Calculated properties

monoclinic ordered SnS1.5Se0.5 (space group Cm), +0.75% (100) biaxial strain by PBE+D3(BJ) → lowest zone-centre optic mode frequency (negative when imaginary) 65.18 cm^-1